Crystal & Symmetry & System & Method & Remark & ΔEf [eV per atom] & lab value \\
\hline
TaNF & P3m1 & - & SevenNet-0 (machine-learned potential) & doubtful: it includes the strain energy of another functional's geometry & -1.46 & - \\
NbWSTe3 & P3m1, #156 & - & PET-OMat-S (machine-learned potential) & doubtful: it includes the strain energy of another functional's geometry & -0.36 & - \\
WMoP2I2 & P-6m2, #187 & - & PBE+D3(BJ) & - & 0.15 & - \\
TaAsO & C2/m, #12 & - & LDA & doubtful: it includes the strain energy of another functional's geometry & -1.33 & - \\
Hf5Zr2C7 & C2/m & - & PBEsol & - & -1.00 & - \\
GeBi4Te7 & P-3m1, #164 & - & r²SCAN & doubtful: it includes the strain energy of another functional's geometry & -0.21 & formation enthalpy = -231.7 kJ/mol (298 K, EMF) \\
HfTiSe2Te2 & - & sheet & r²SCAN & doubtful: it includes the strain energy of another functional's geometry & -1.12 & - \\
CuGaO2 & P3m1 & - & LDA & - & -1.30 & - \\
MgCd2Zn3O6 & P3m1, #156 & - & r²SCAN & doubtful: it includes the strain energy of another functional's geometry & -1.66 & - \\
Y3AlN4 & R-3m, #166 & - & SevenNet-0 (machine-learned potential) & - & -1.47 & - \\
Ge11Sn & P3m1, #156 & - & r²SCAN & doubtful: it includes the strain energy of another functional's geometry & 0.05 & - \\
L10 iron palladium & P4/mmm, #123 & spin-polarized, FM & SCAN & doubtful: it includes the strain energy of another functional's geometry & -0.20 & - \\
ordered InSe0.875S0.125 & P3m1, #156 & - & PBE+D3(BJ) & - & -0.48 & - \\
Rh3Al4 & Cm, #8 & - & r²SCAN & doubtful: it includes the strain energy of another functional's geometry & -0.80 & - \\
Ti3TaSi8 & C222 & - & optB86b-vdW & - & -0.55 & - \\
InGaPSb & Pmm2, #25 & - & LAK & doubtful: it includes the strain energy of another functional's geometry & -0.32 & - \\
Cd6SeSTe4 & C222 & - & PBE+D3(BJ) & - & -0.38 & - \\
MgCdPCl & Pmm2 & - & PBE & - & -0.74 & - \\
TiNb2N3 & P-3m1, #164 & - & PBEsol & doubtful: it includes the strain energy of another functional's geometry & -1.64 & - \\
HfZr2CN2 & C2 & C2 order with 56% unlike pairs & PBE & - & -1.54 & - \\
PbTi2SiO8 & P3m1, #156 & - & PBE & doubtful: it includes the strain energy of another functional's geometry & -2.28 & - \\
Pb6SeTe5 & C2/m, #12 & - & PET-OMAD-S (machine-learned potential) & - & -0.39 & - \\
MgScS2I & I-4m2, #119 & - & PBE & - & -1.35 & - \\
AuAlSn2 & P-3m1, #164 & - & PET-MAD-S 1.6 (machine-learned potential) & - & -0.04 & - \\